First-principles data

r²SCAN gives tetragonal SnK2Cl2F4 in I4/mmm, #139 a bulk over shear modulus of 3.69, a longitudinal sound speed of 3.08 km/s, a transverse sound speed of 1.37 km/s, a mean sound speed of 1.55 km/s, a Debye temperature of 162 K and a minimum lattice thermal conductivity of 0.40 W/(m K). r²SCAN predicts that tetragonal ZnMn4Hf5 in P4/mmm, #123 (remark: metallic, and in good metals electrons carry most of the heat) has a bulk over shear modulus of 2.09, a longitudinal sound speed of 4.07 km/s, a transverse sound speed of 2.20 km/s, a mean sound speed of 2.46 km/s, a Debye temperature of 284 K and a minimum lattice thermal conductivity of 0.71 W/(m K). r²SCAN predicts that Pd2Ga in P63/mmc (remark: metallic, and in good metals electrons carry most of the heat) has a bulk over shear modulus of 6.01, a longitudinal sound speed of 4.41 km/s, a transverse sound speed of 1.63 km/s, a mean sound speed of 1.85 km/s, a Debye temperature of 225 K and a minimum lattice thermal conductivity of 0.71 W/(m K). r²SCAN gives tetragonal Pd7LaAs2 in I4/mmm, #139 (remark: metallic, and in good metals electrons carry most of the heat) a bulk over shear modulus of 3.91, a longitudinal sound speed of 4.27 km/s, a transverse sound speed of 1.87 km/s, a mean sound speed of 2.11 km/s, a Debye temperature of 241 K and a minimum lattice thermal conductivity of 0.66 W/(m K).